DFT results

compound; system; functional; remark; result
bare CoSi2(111), ending in a Si-Co-Si trilayer; "tricarbonyl(trimethylenemethane)ruthenium adsorbed on a full inhibitor layer of (dimethylamino)trimethylsilane (bound by SiMe3(NMe2) → SiC5H14N* + H*; 2.7 per nm²), less one molecule per cell,, 1.10 nm² cell"; transition-state theory on rev-vdW-DF2//r²SCAN+rVV10; "not checked against measurements; with estimated vibrations"; "E_a(molecular desorption, 250 °C) in the Arrhenius rate law 0.53 eV; lg(k_des/s⁻¹), molecular desorption, T = 150 °C 11.2; lg(k_des/s⁻¹), molecular desorption, T = 250 °C 12.4"
non-crystalline Si3N4 with 4.3 surface NH2 and 4.3 surface NH per square nanometer; "H2O adsorbed on a full inhibitor layer of butanoic acid (bound by nPrCOOH + NH2* → C4H7O2* + NH3; 4.3 per nm²), 1.16 nm² cell, gas at 10 Pa"; transition-state theory on r²SCAN+rVV10; "this method missed its lab check on layers' densities and losses; one patch of a glass that a learned potential made; the slab has a lower form"; log10 of the equilibrium fractional coverage by the intact molecule at 250 °C, ignoring reactions -5.5
monoclinic HfO2(001) (aminated, bridging NH2: 3.8 nm⁻², bridging OH: 3.8 nm⁻²); reaction N-H* + MoO2Cl2 → N-MoO2Cl* + HCl, 1.06 nm² cell, gas at 10 Pa; transition-state theory on ωB97M-V//r²SCAN+rVV10; "r2SCAN+rVV10 missed its lab check on sticking probabilities; a higher saddle may lie on the way; the slab has a lower form"; "E_a(from adsorbed state, 250 °C) in the Arrhenius rate law 1.02 eV; log10 k_fwd (k_fwd in s⁻¹, adsorbed reactant) at 250 °C 2.7; base-10 logarithm of the reverse rate coefficient in s⁻¹ at 250 °C 9.1; log10 of the reaction probability at 250 °C 0.0"
clean W(110); "reaction C5H15N2Si* → CH3* + C4H12N2Si* at a full inhibitor layer of tris(dimethylamino)(methyl)silane (bound by SiMe(NMe2)3 → SiC5H15N2* + C2H6N*; 1.3 per nm²), 1.48 nm² cell"; optB88-vdW//r²SCAN+rVV10; "r2SCAN+rVV10 missed its lab check on layers' densities and losses; the products may lie far above their lowest places"; reaction energy to the adsorbed products 1.06 eV
clean Ru(0001); "trihydrido(trimethylamine)aluminium adsorbed on a full inhibitor layer of (dimethylamino)trimethylsilane (bound by SiMe3(NMe2) → SiC5H14N* + ½ H2; 1.9 per nm²), less one molecule per cell,, 1.57 nm² cell, gas at 10 Pa"; transition-state theory on optB88-vdW//r²SCAN+rVV10; "not checked against measurements; with estimated vibrations"; log10 of the equilibrium fractional coverage by the intact molecule at 250 °C, ignoring reactions 0.0
amorphous SiO2 with 4.1 OH/nm²; "reaction O-H* + RuO4 → O-RuO3(OH)* at a full inhibitor layer of (dimethylamino)dimethyl(octyl)silane (bound by SiMe2(nOct)(NMe2) + H* → SiC10H23* + C2H7N; 2.8 per nm²), less one molecule per cell,, 1.45 nm² cell"; HSE06-D3(BJ)//r²SCAN+rVV10; "not checked against measurements; an unconfirmed saddle; one patch of a glass that a learned potential made; the reference layer relaxed to a lower form; the slab has a lower form"; "transition-state energy relative to the separated reactants 0.98 eV; activation barrier relative to the adsorbed state 1.47 eV; transition-state destabilization by the inhibitor (positive if raised), inhibited minus uninhibited surface at their respective best sites 0.17 eV"
amorphous TiO2 with 4.1 OH per nm², carrying the product of O-H* + MoOCl4 → O-MoOCl3* + HCl; reaction MoOCl3* + H2 → MoHOCl2* + HCl, 1.46 nm² cell; HSE06-D3(BJ)//r²SCAN+rVV10; "not checked against measurements; an unconfirmed saddle; one patch of a glass that a learned potential made"; "activation barrier relative to the adsorbed state 0.70 eV; transition-state energy relative to the separated reactants 0.62 eV"
clean tetragonal W2N(001) with a β-Mo2N-type structure; "reaction Ru(EtCp)2 → C14H17Ru* + H* (by C-H scission, on the surface's metal atoms; Ru(EtCp)2 = bis(ethylcyclopentadienyl)ruthenium), 1.46 nm² cell, gas at 10 Pa"; transition-state theory on rev-vdW-DF2//r²SCAN+rVV10; "this method missed its lab check on sticking probabilities; crowded by its periodic images; its electronic state is in doubt; the adsorbed molecule has a nearly broken bond; the slab has a lower form"; "lg(r_net / s⁻¹) per site, competing pathways excluded, T = 150 °C 4.2; lg(r_net / s⁻¹) per site, competing pathways excluded, T = 250 °C 4.1; lg(r_net / s⁻¹) per site, competing pathways excluded, T = 350 °C 4.1; lg(r_net / s⁻¹) per site, competing pathways excluded, T = 450 °C 4.1"
H-terminated Si0.5Ge0.5(100)-(2×1) (one H per dimer atom); reaction Ge-H* + Si3H8 → Ge-SiH(SiH3)2* + H2, 1.22 nm² cell; r²SCAN+rVV10; "not checked against measurements; one random arrangement of the alloy"; "final-state energy with products adsorbed, relative to reactants at infinite separation -0.66 eV; ΔE, separated reactants → separated products -0.60 eV; ΔE_des (gaseous product) 0.06 eV"
molybdenum (110) surface with an ordered (2×1) oxygen adlayer in three-fold hollows at half-monolayer coverage; "tricarbonyl(trimethylenemethane)ruthenium adsorbed on a full inhibitor layer of aniline (bound by aniline → C6H6N* + ½ H2; 3.9 per nm²), 1.82 nm² cell, gas at 10 Pa"; transition-state theory on optB88-vdW//r²SCAN+rVV10; "not checked against measurements; with estimated vibrations"; log10 of the equilibrium fractional coverage by the intact molecule at 250 °C, ignoring reactions -8.9
clean Cu(111); "AlCl3 adsorbed on a full inhibitor layer of aniline (bound by aniline → C6H6N* + ½ H2; 5.4 per nm²), less one molecule per cell,, 1.48 nm² cell"; transition-state theory on r²SCAN+rVV10; "not checked against measurements; it binds more strongly between the inhibitors; rates may be too high at low temperature; with estimated vibrations"; "E_a(molecular desorption, 250 °C) in the Arrhenius rate law 0.92 eV; log10(ν_des / s⁻¹) for desorption of the intact molecule at 250 °C 16.4; lg(k_des/s⁻¹), molecular desorption, T = 150 °C 5.5; lg(k_des/s⁻¹), molecular desorption, T = 250 °C 7.6; lg(k_des/s⁻¹), molecular desorption, T = 350 °C 9.0"
clean TiN (100) facet; "tricarbonyl(cycloheptatriene)molybdenum adsorbed on a full inhibitor layer of ethanol (bound by EtOH → C2H5O* + ½ H2; 6.7 per nm²), 1.78 nm² cell"; optB88-vdW//r²SCAN+rVV10; "not checked against measurements; its electronic state is in doubt"; molecular adsorption energy (negative if bound) -0.62 eV